Q: What does evGW0@r²SCAN give for CsN<sub>2</sub>Sb (space group Fd-3m)?
A: The computed minimum direct energy gap is 1.704 eV.

Task: estimate the HSE06 result for Pd6NiBi (space group P4/mmm) (+2% uniaxial strain along [001], other dimensions held).
Answer: computed band-gap energy 0.00 eV

Q: What does PET-OMat-S (machine-learned potential) give for intermetallic Co<sub>4</sub>NiPd<sub>3</sub> (space group R-3m)?
A: The bulk modulus is 173 GPa.

Q: What does vdW-DF-C09 give for C<sub>3</sub>PV<sub>6</sub> (space group R3)?
A: The density of states N(E) averaged over approximately E<sub>F</sub> ± 0.2 eV is 0.757 states/eV per atom.

Q: What does HSE06 give for intermetallic TiPt<sub>2</sub>Al (space group Fm-3m) (remark: without LO-TO splitting)?
A: The maximum zone-center phonon frequency (no LO-TO splitting) is 275 1/cm.

Q: What does PBEsol give for MnFe3Ge4 (space group R3)?
A: The magnetic moment per atom is 0.63 μB/atom.

Q: What does r²SCAN+D3(BJ) give for ordered Hf<sub>0.5</sub>Zr<sub>0.25</sub>Ti<sub>0.25</sub>Se<sub>2</sub> (space group P2) (+1.6% biaxial strain parallel to (100), zero out-of-plane strain)?
A: The mean NN distance is 2.627 Å, the shortest Ti–neighbor distance in the first coordination shell is 2.594 Å and the largest Ti–ligand distance in the first coordination shell is 2.599 Å.

Task: estimate the HSE06 result for YFeIrSi<sub>2</sub> (yttrium iron iridium silicide) (space group I-4m2) (-2% equibiaxial strain in (001)).
Answer: mean atomic volume 15.1 Å³ per atom